Computed values

[HSE06] O vacancy next to 2 substitutional N on 2 neighboring O sites, near the interface of amorphous HfO₂ on amorphous In₂O₃, a-In₂O₃ side of interface 1, d = 1.3 Å (remark: one site in one model): integrated spin density in charge state +2 = 0.00 μB